DFT results

We ran harmonic transition-state theory on RPBE//rev-vdW-DF2 on the reaction O2* → 2 O* on Ru(0001) precovered with 2.9 tmm per nm² (1.02 nm² cell, tmm: trimethylenemethane) (remark: any barrier to entering the layer is left out; no saddle, as the path falls straight to the products) and found that its log10 of the reaction probability per collision from the gas (300 °C, if the layer doesn't block it) is 0.0.

When the reaction Rh(cod)(Cp)* → Rh(cyclo[CH2CH2CHCHCH2CHCHCH])(Cp)* + H* on Rh(111) precovered with 3.8 NH per nm² (1.57 nm² cell, cod: 1,5-cyclooctadiene) is calculated with harmonic transition-state theory on rev-vdW-DF2 (remark: this method missed its lab check on clean surfaces' barriers; any barrier to entering the layer is left out; may be too fast, as any rise to the separated fragments isn't counted), the log10 of the reaction probability per collision from the gas (300 °C, if the layer doesn't block it) is -0.7.

We ran harmonic transition-state theory on r2SCAN+rVV10//rev-vdW-DF2 on the dissociation of adsorbed BH₃ into adsorbed BH₂ and H on F-precovered Mo(110) (7.1 F atoms per nm²) (1.12 nm² cell) (remark: the same calculation in rev-vdW-DF2 missed its lab check on clean surfaces' barriers; the layer rearranges into a higher form than its reference, and a lower one may exist; any barrier to entering the layer is left out) and found that its log10 of the reaction probability per collision from the gas (300 °C, if the layer doesn't block it) is 0.0.

When the reaction N2H4* → NH2NH* + H* on Ir(111) precovered with 13.6 F per nm² (1.03 nm² cell) is calculated with harmonic transition-state theory on r2SCAN+rVV10//rev-vdW-DF2 (remark: the same calculation in rev-vdW-DF2 missed its lab check on clean surfaces' barriers; any barrier to entering the layer is left out), the log10 of the reaction probability per collision from the gas (300 °C, if the layer doesn't block it) is 0.0.